Mn2Rh4NiPd (Cmmm) by PET-OMat-S (machine-learned potential) -> bulk modulus B0 172 GPa
ZrPtGe (Pnma) by DFT-r2SCAN -> bulk modulus B0 182 GPa
Mo4IrRhCo2 (P4/mmm) by PET-OMat-S (machine-learned potential) -> bulk modulus B0 255 GPa
SnTe2 (R-3m) by r²SCAN+D3(BJ) -> bulk modulus B0 31 GPa